{"formula": "MnTa₂F₁₂", "sg": "P1̄", "xc": "LDA", "magnetic moment [μB/atom]": 0.3}
{"formula": "Ir2Co3NiAl2", "sg": "Pmmm", "xc": "PBEsol", "magnetic moment [μB/atom]": 0.6}
{"formula": "CuSiO₃", "sg": "Pmma", "xc": "SOGGA", "remark": "not the ground state", "magnetic moment [μB/atom]": 0.2}
{"formula": "Fe5Sn", "sg": "P-3m1", "case": "(10-10) surface, 7.1 Å film", "xc": "PBEsol", "magnetic moment [μB/atom]": 2.0}
{"formula": "Ti₃Au₄Al", "sg": "I4/mmm", "xc": "r2SCAN", "magnetic moment [μB/atom]": 0.3}
{"formula": "LaY₂Mn₄Sn₄", "sg": "Immm", "xc": "PBEsol", "magnetic moment [μB/atom]": 1.1}
{"formula": "Co3PtNi2", "case": "(001) film, about 10 Å thick", "xc": "HISS", "remark": "doubtful: the run may have ended in a false, metastable or unconverged electronic or spin state", "magnetic moment [μB/atom]": 1.3}
{"formula": "NbFeIrAl", "sg": "F4̄3m", "case": "(110)-oriented surface, 8.6 Å film", "xc": "HSE06", "magnetic moment [μB/atom]": 0.5}
{"formula": "Sc2CrCo3", "sg": "C2/m", "xc": "PBEsol", "magnetic moment [μB/atom]": 0.6}
{"formula": "Cs₂MnSnTe₄", "sg": "Fddd", "xc": "r2SCAN", "magnetic moment [μB/atom]": 0.6}
{"formula": "Cu2InFeSe4", "sg": "I-42m", "case": "(100) surface, 8.5 Å film", "xc": "r2SCAN", "magnetic moment [μB/atom]": 0.5}
{"formula": "ordered CoGa₀.₂Al₀.₈", "sg": "P4/mmm", "case": "(110)-oriented surface, 4.0 Å film", "xc": "r2SCAN", "magnetic moment [μB/atom]": 0.7}
{"formula": "CaNiAl", "case": "thin film exposing the (010) face, about 8 Å thick (on the ordered crystal's own axes), with Co for the outermost Ni", "xc": "PBEsol", "magnetic moment [μB/atom]": 0.1}
{"formula": "RuFeSi", "sg": "Cmcm", "xc": "LDA", "magnetic moment [μB/atom]": 0.6}
{"formula": "EuFCl", "sg": "P4/nmm", "case": "(100)-oriented surface, 6.0 Å film", "xc": "r2SCAN", "magnetic moment [μB/atom]": 2.3}
{"formula": "double perovskite La₂ZnIrO₆", "case": "(010)-oriented surface, 11.5 Å film", "xc": "PBEsol", "remark": "doubtful: two programs disagree under PBEsol", "magnetic moment [μB/atom]": 0.1}
{"formula": "Mo₂VO₆", "sg": "P4₂/mnm", "case": "(001)-oriented surface, 16.6 Å film", "xc": "PBEsol", "magnetic moment [μB/atom]": 0.1}
{"formula": "Fe₃SnGe", "case": "thin film exposing the (101̄1) face, about 8 Å thick (on the ordered crystal's own axes), with Co for the outermost Fe", "xc": "BLYP", "magnetic moment [μB/atom]": 1.1}
{"formula": "NaCl-type PuBi", "case": "(110)-oriented surface, 13.4 Å film", "xc": "LDA", "remark": "not the ground state", "magnetic moment [μB/atom]": 2.6}
{"formula": "MnRhNiGa", "sg": "F-43m", "case": "(110) surface, 8.3 Å film", "xc": "HSE06", "magnetic moment [μB/atom]": 1.3}
{"formula": "RhCo3Ir5", "sg": "Imm2", "xc": "v2-sregTM", "magnetic moment [μB/atom]": 0.5}
{"formula": "Ir₂MnTe₆", "case": "thin film exposing the (010) face, about 8 Å thick (on the ordered crystal's own axes), with Ru for the outermost Ir", "xc": "HSE06", "magnetic moment [μB/atom]": 0.4}
{"formula": "Co₂NiGa₃", "sg": "P3̄m1", "case": "(101̄0)-oriented surface, 7.0 Å film", "xc": "HSE06", "magnetic moment [μB/atom]": 0.5}
{"formula": "NbRu₂Fe", "sg": "P4/mmm", "xc": "optB86b-vdW+SOC", "magnetic moment [μB/atom]": 1.0}